Within a collision-limit estimate on CCSD(T)//PBE0-D3(BJ), the gas-phase reaction LaF3 → LaF2 + F (remark: not checked against measurements) is found to have an upper bound on log10(k∞/s⁻¹) at 200 °C of -53.9, an upper bound on log10(k∞/s⁻¹) at 300 °C of -41.6 and an upper bound on log10(k∞/s⁻¹) at 400 °C of -32.9.